compound	method	remark	result
gas-phase reaction e + Al(CF₃)₂ → CF₃⁺ + Al(CF₃) + 2e	PBE0-D3(BJ)//ωB97X-D3(BJ)	not checked against measurements	0 K thermochemical threshold energy 10.72 eV
gas-phase dissociation InF3(OMe2) → InF3 + Me2O	B2GP-PLYP-D3(BJ)//ωB97X-D3(BJ)	not checked against measurements	D_0 1.25 eV